DFT results

## rhombohedral TaAu$_3$S$_3$Te in R3m, #160
DFT (PBEsol) results
elastic constant C13: 27.59 GPa
elastic constant C33: 48.58 GPa
elastic constant C44: 24.01 GPa
Poisson's ratio (Hill average): 0.276
longitudinal speed of sound in a polycrystal: 2.859 km/s
transverse speed of sound in a polycrystal: 1.590 km/s

## RhCo6Pt in P-6m2
DFT (r2SCAN) results
elastic constant C13: 148.6 GPa
elastic constant C33: 417.2 GPa
elastic constant C44: 85.08 GPa
largest spin moment on one atom: 2.022 μB
Poisson's ratio (Hill average): 0.334
longitudinal speed of sound in a polycrystal: 5.478 km/s

## tetragonal GaAgGeSe$_4$ in I$\bar{4}$, #82
DFT (PBEsol) results
elastic constant C13: 30.96 GPa
elastic constant C33: 56.20 GPa
elastic constant C44: 28.26 GPa
Poisson's ratio (Hill average): 0.268
longitudinal speed of sound in a polycrystal: 3.380 km/s
transverse speed of sound in a polycrystal: 1.902 km/s

## 9R-BaGeO3 in R-3m
DFT (r2SCAN) results
elastic constant C13: 48.91 GPa
elastic constant C33: 333.2 GPa
elastic constant C44: 54.66 GPa
Poisson's ratio (Hill average): 0.255
longitudinal speed of sound in a polycrystal: 5.900 km/s
transverse speed of sound in a polycrystal: 3.385 km/s

## tetragonal InV$_2$FeN in P4/mmm, #123, in the unit cell of FeCo$_2$InN
DFT (PBEsol) results
elastic constant C13: 198.1 GPa
elastic constant C33: 467.4 GPa
elastic constant C44: 144.5 GPa
largest spin moment on one atom: 1.366 μB
Poisson's ratio (Hill average): 0.318
longitudinal speed of sound in a polycrystal: 7.535 km/s

## NiAs-type BiPt
DFT (PBEsol) results
elastic constant C13: 87.20 GPa
elastic constant C33: 232.7 GPa
elastic constant C44: 34.49 GPa
Poisson's ratio (Hill average): 0.373
longitudinal speed of sound in a polycrystal: 3.369 km/s
transverse speed of sound in a polycrystal: 1.518 km/s

## rhombohedral Li$_2$SiTeO$_6$ in R3, #146
hybrid DFT (HSE06) results
elastic constant C13: 9.15 GPa
elastic constant C33: 102.0 GPa
elastic constant C44: 9.86 GPa
Poisson's ratio (Hill average): 0.305

## tetragonal ordered Mg$_{0.25}$Zn$_{0.25}$Hg$_{0.5}$Te in I$\bar{4}$2m, #121
DFT (PBEsol) results
elastic constant C13: 35.89 GPa
elastic constant C33: 52.14 GPa
elastic constant C44: 21.52 GPa
Poisson's ratio (Hill average): 0.339
longitudinal speed of sound in a polycrystal: 3.127 km/s
transverse speed of sound in a polycrystal: 1.542 km/s

## LuSb2O4Cl in P4/mmm
DFT (PBEsol) results
elastic constant C13: 36.16 GPa
elastic constant C33: 104.2 GPa
elastic constant C44: 30.45 GPa
Poisson's ratio (Hill average): 0.266
longitudinal speed of sound in a polycrystal: 4.622 km/s
transverse speed of sound in a polycrystal: 2.609 km/s

## Ta2WMoCo8 in P3m1
DFT (PBEsol) results
elastic constant C13: 180.9 GPa
elastic constant C33: 495.4 GPa
elastic constant C44: 93.65 GPa
largest spin moment on one atom: 0.129 μB
Poisson's ratio (Hill average): 0.309
longitudinal speed of sound in a polycrystal: 5.946 km/s

## tetragonal Ta$_2$ZnO$_6$ in P4$_2$/mnm, #136
DFT (PBEsol) results
elastic constant C13: 152.0 GPa
elastic constant C33: 380.3 GPa
elastic constant C44: 78.82 GPa
median energy of the optical transitions: 6.255 eV
Poisson's ratio (Hill average): 0.315
longitudinal speed of sound in a polycrystal: 6.108 km/s

## Mo2FeGaN in P4/mmm
DFT (r2SCAN) results
elastic constant C13: 135.7 GPa
elastic constant C33: 358.3 GPa
elastic constant C44: 104.5 GPa
largest spin moment on one atom: 2.016 μB
Poisson's ratio (Hill average): 0.287
longitudinal speed of sound in a polycrystal: 6.641 km/s

## hexagonal LuTlTe$_2$ in P6$_3$/mmc, #194
DFT (r2SCAN) results
elastic constant C13: 21.93 GPa
elastic constant C33: 62.73 GPa
elastic constant C44: 21.05 GPa
Poisson's ratio (Hill average): 0.256
longitudinal speed of sound in a polycrystal: 2.810 km/s
transverse speed of sound in a polycrystal: 1.610 km/s

## PbGeSi4N8 in I-4
DFT (r2SCAN) results
elastic constant C13: 180.2 GPa
elastic constant C33: 292.3 GPa
elastic constant C44: 156.1 GPa
Poisson's ratio (Hill average): 0.283
longitudinal speed of sound in a polycrystal: 8.325 km/s
transverse speed of sound in a polycrystal: 4.579 km/s

## rhombohedral AlRh$_3$Gd$_2$ in R$\bar{3}$m, #166
hybrid DFT (HSE06) results
elastic constant C13: 91.36 GPa
elastic constant C33: 256.9 GPa
elastic constant C44: 25.57 GPa
largest spin moment on one atom: 7.120 μB
Poisson's ratio (Hill average): 0.336
longitudinal speed of sound in a polycrystal: 4.424 km/s

## hexagonal FeTaAs in P$\bar{6}$2m, #189
DFT (r2SCAN) results
remark: doubtful: it relaxed to a cell whose proportions differ from the given one's by over 8%
elastic constant C13: 168.2 GPa
elastic constant C33: 305.5 GPa
elastic constant C44: 113.4 GPa
largest spin moment on one atom: 2.275 μB
Poisson's ratio (Hill average): 0.322
longitudinal speed of sound in a polycrystal: 5.059 km/s